* VCr3Mn2 (space group Cm): r2SCAN nearest neighbours (V–Cr) 2.58 Å, nearest neighbours (V–Mn) 2.58 Å, nearest neighbours (Cr–Cr) 2.59 Å
* rubidium metaphosphate (space group P21/c): r2SCAN mean Bader basin volume (Rb) 26.6 Å³, mean Bader basin volume (P) 3.0 Å³, mean Bader basin volume (O) 18.0 Å³